| formula | space group | case | functional | result |
|---|---|---|---|---|
| rhombohedral CsYTe2 | R3m, no. 160 | - | HSE06 | computed smallest valence-to-conduction band separation at the same k-point 2.53 eV |
| rhombohedral KBrO3 (potassium bromate) | R3m, no. 160 | - | r²SCAN | optical dielectric constant 2.76; lowest optical phonon frequency at Γ 98 cm^-1; highest Γ-point phonon frequency including LO–TO splitting 841 cm^-1; average polar-mode frequency ⟨ω⟩ 120 cm^-1 |
| SnGeO3 | R-3 | - | r²SCAN | me* 1.05 m₀ |
| monoclinic Rb2CaSnO4 | P21/m, no. 11 | - | DD-r²SCANH with spin-orbit coupling | computed band-gap energy 6.11 eV |
| cubic calcium hexafluorozirconate | Fm-3m, no. 225 | - | r²SCAN+rVV10 | crystallographic density Dx 2.64 g cm⁻³; decomposition energy (negative if stable) 76 meV atom⁻¹; cohesive energy (E_coh) 5.80 eV per atom |
| monoclinic Cd(SeCN)2 (cadmium selenocyanate) | P21/c, no. 14 | gap: HSE06, wavelength: 589, thickness: 500 | r²SCAN with independent particles and HSE06's gap | ε∞ (IPA) 4.02 |
| CsRhPd2Sb2 | P-3m1 | wavelength: 633, thickness: 10 | GGA-PBEsol | minimum ħω_p over polarizations 0.50 eV; middle principal plasma frequency normalised by the highest 1; reflectance R at λ = 633 nm 51 %; −ε1/ε2 at 633 nm 0.17; L* colour parameter 70; a* 9 |
| tetragonal MgNH (magnesium imide) | P4/nmm, no. 129 | - | HSE06 | computed band-gap energy 3.21 eV |
| Na2TlBi | Fm-3m | - | r²SCAN | V/N 27.9 Å3/atom |
| tetragonal K2BaBr4 | I-42d, no. 122 | - | r²SCAN+rVV10 | V/N 33.0 Å3/atom |
| orthorhombic RbNaCuI3 | Cmcm, no. 63 | - | r²SCAN+rVV10 | formation energy from the elements -1.12 eV per atom |
| trigonal Al5Si5C6N4 | P3m1, no. 156 | - | r²SCAN | V/N 10.5 Å3/atom |